{"formula": "BiPO4", "sg": "I41/amd", "xc": "r2SCAN shifted to the HSE06 gap", "long-wavelength refractive index": 1.95, "ε_inf": 3.80, "n at 589 nm": 1.99, "Δn (long-wavelength limit)": 0.106, "double refraction for 589 nm light": 0.110, "Abbe no.": 37}
{"formula": "AgS14Si2Y6", "sg": "P1", "xc": "r2SCAN", "mean Ag Bader volume [Å³]": 16.0, "mean Y Bader volume [Å³]": 14.5, "mean Si Bader volume [Å³]": 5.3, "mean S Bader volume [Å³]": 26.2}
{"formula": "Se4Sn4Te", "sg": "I4/m", "xc": "r2SCAN+rVV10", "product of resistivity and electron mean free path along the least favourable axis [×10⁻¹⁶ Ω m²]": 26.2}
{"formula": "Pd3Y", "sg": "P63/mmc", "xc": "r2SCAN", "distance between nearest palladium atoms [angstrom]": 2.83, "nearest-neighbour Y–Pd distance [angstrom]": 2.92}
{"formula": "Al3CuZr2", "sg": "P6/mmm", "xc": "r2SCAN", "Zr 4d projected DOS at the Fermi level (states/eV per Zr atom)": 0.84, "Cu 3d projected DOS at the Fermi level (states/eV per Cu atom)": 0.14, "Al 3p projected DOS at the Fermi level (states/eV per Al atom)": 0.14}
{"formula": "Cs2KAg2Br7", "sg": "I4/mmm", "xc": "r2SCAN+rVV10", "position of the reflectivity dip [nm]": 460, "reflectivity at the dip wavelength [%]": 2}
{"formula": "Bi2SnZn", "sg": "I-42d", "xc": "r2SCAN+rVV10", "E_form [eV per atom]": 0.08}
{"formula": "Po5Ra6", "sg": "C2/m", "xc": "r2SCAN+rVV10", "number of 6p electrons per polonium atom in filled states": 5.4, "mean energy of the filled polonium 6p states measured from the valence band edge [eV]": -2.83}
{"formula": "TaPdPt", "sg": "Ama2", "xc": "r2SCAN", "CIELAB lightness L*": 75, "CIELAB red-green coordinate a*": -2, "b*": -3, "C*ab": 3}
{"formula": "CsSc5S8", "sg": "C2/m", "xc": "r2SCAN", "electron effective mass along b [mₑ]": 0.90, "electron effective mass in a direction tilted 2 degrees from the a axis [mₑ]": 1.2, "electron effective mass in a direction tilted 2 degrees from the perpendicular to the ab plane [mₑ]": 3.4}
{"formula": "Pd2SnTe3", "sg": "P-3m1", "xc": "r2SCAN+rVV10", "CIELAB lightness L*": 86, "CIELAB red-green coordinate a*": 0.00, "b*": 3, "C*ab": 3}
{"formula": "Sc2ZrC2", "sg": "R-3m", "xc": "r2SCAN", "magnitude of the Zr quadrupole coupling constant [MHz]": 6.78, "highest Zr NQR frequency [MHz]": 2.03, "EFG tensor eigenvalue Vzz for C [×10²¹ V/m²]": 0.31, "ηQ(C)": 0.00}
{"formula": "La2Pd3Si5", "sg": "Ibam", "xc": "r2SCAN", "avg. Bader charge (La) [e]": 1.53, "avg. Bader charge (Pd) [e]": -0.97, "avg. Bader charge (Si) [e]": -0.03}
{"formula": "CrKO4Sn", "sg": "Pm", "xc": "r2SCAN+U", "m*h,b [mₑ]": 2.6}
{"formula": "Ag3GePd12", "sg": "P4/mmm", "xc": "r2SCAN", "number of 4d electrons per palladium atom in filled states": 9.3, "palladium 4d band centre (filled states only, Fermi level at zero) [eV]": -2.40, "number of 4d electrons per silver atom in filled states": 9.8, "silver 4d band centre (filled states only, Fermi level at zero) [eV]": -4.26, "number of 4s electrons per germanium atom in filled states": 1.5, "germanium 4s band centre (filled states only, Fermi level at zero) [eV]": -8.92}
{"formula": "goosecreekite (CaAl2Si6O16·5H2O)", "xc": "r2SCAN", "elastic constant C11 [GPa]": 90.8, "elastic constant C12 [GPa]": 21.7, "elastic constant C13 [GPa]": 25.9, "elastic constant C22 [GPa]": 87.3, "elastic constant C23 [GPa]": 46.9, "elastic constant C33 [GPa]": 138}
{"formula": "Ir7Ru3", "sg": "C2/m", "xc": "r2SCAN", "absorptive part of the interband relative permittivity at 3 eV": 21, "absorptive part of the interband relative permittivity at 5 eV": 6.4}
{"formula": "Cd3Co2La4", "sg": "P2/m", "xc": "r2SCAN", "number of 4d electrons per cadmium atom in filled states": 9.9, "cadmium 4d band centre (filled states only, Fermi level at zero) [eV]": -8.87}
{"formula": "C6H8N4S", "sg": "C2/c", "xc": "r2SCAN+rVV10", "number of 3p electrons per sulfur atom in filled states": 4.5, "mean energy of the filled sulfur 3p states measured from the valence band edge [eV]": -1.26}
{"formula": "MnO4Se", "sg": "Pnma", "xc": "r2SCAN+U shifted to the HSE06 gap", "direct absorption onset at α = 1 μm⁻¹ [eV]": 4.28, "theoretical onset–gap separation (E_onset − E_gap) [eV]": 0.61, "direct absorption onset at α = 10 μm⁻¹ [eV]": 4.97, "direct optical absorption coefficient α at λ = 589 nm [per μm]": 0.00, "ideal solar cell efficiency for a 0.5 μm thick absorber with direct absorption only [%]": 0.0}
{"formula": "VFeNiRh", "sg": "Pmmm", "xc": "r2SCAN", "EFG tensor eigenvalue Vzz for V [×10²¹ V/m²]": -0.92, "ηQ(V)": 0.69, "magnitude of the V quadrupole coupling constant [MHz]": 1.15, "highest V NQR frequency [MHz]": 0.235, "EFG tensor eigenvalue Vzz for Fe [×10²¹ V/m²]": -2.06, "ηQ(Fe)": 0.06}
{"formula": "OPrSbZn", "sg": "P4/nmm", "xc": "r2SCAN", "avg. Bader charge (Pr) [e]": 2.07, "avg. Bader charge (Zn) [e]": 0.36, "avg. Bader charge (Sb) [e]": -1.02, "avg. Bader charge (O) [e]": -1.41}
{"formula": "MgCd", "sg": "Pmma", "xc": "r2SCAN", "nearest-neighbour Mg–Cd distance [angstrom]": 3.04}
{"formula": "CrO8RbS2", "sg": "P-3", "xc": "r2SCAN+U", "number of 2p electrons per oxygen atom in filled states": 4.9, "mean energy of the filled oxygen 2p states measured from the valence band edge [eV]": -3.43}
{"formula": "Ba2CuLiP2", "sg": "P-6m2", "xc": "r2SCAN", "nearest-neighbour Cu–P distance [angstrom]": 2.50, "nearest-neighbour Li–P distance [angstrom]": 2.50, "nearest-neighbour Ba–Cu distance [angstrom]": 3.36}
{"formula": "O6RuSbSc", "sg": "P42nm", "xc": "r2SCAN", "EFG tensor eigenvalue Vzz for Sc [×10²¹ V/m²]": 2.49, "ηQ(Sc)": 0.13, "magnitude of the Sc quadrupole coupling constant [MHz]": 13.2, "highest Sc NQR frequency [MHz]": 2.83, "EFG tensor eigenvalue Vzz for Ru [×10²¹ V/m²]": 17.8, "ηQ(Ru)": 0.19}
{"formula": "CuNi6Ta", "sg": "P-6m2", "xc": "r2SCAN", "E_form [eV per atom]": -0.10}
{"formula": "Na3O4Sb", "sg": "P2/c", "xc": "r2SCAN", "electron effective mass [mₑ]": 0.41}
{"formula": "CeP2S6", "sg": "P42/m", "xc": "r2SCAN+rVV10", "avg. Bader charge (Ce) [e]": 1.98, "avg. Bader charge (P) [e]": 1.39, "avg. Bader charge (S) [e]": -0.79}
{"formula": "Bi3TiNbO9", "sg": "I4mm", "xc": "r2SCAN", "electron DOS mass mde [mₑ]": 1.0, "Nc at room temperature [cm⁻³]": 2.7e+19, "energy offset of the second conduction band from the first [eV]": 0.10, "hole mass [mₑ]": 1.3, "hole DOS effective mass [mₑ]": 3.2, "effective density of states in the valence band at room temperature [cm⁻³]": 1.5e+20}
{"formula": "ordered PbZr0.6Ti0.4O3", "sg": "Cmm2", "xc": "r2SCAN", "VB1–VB2 splitting [eV]": 0.00}
{"formula": "RbSrBr2Cl", "sg": "Cmcm", "xc": "r2SCAN+SOC", "energy separation of the spin-split valence bands [meV]": 0.00, "valence-band spin-splitting coefficient α [eV Å]": 0.00, "conduction-band spin splitting Δc [meV]": 0.00, "conduction-band spin-splitting coefficient α [eV Å]": 0.00}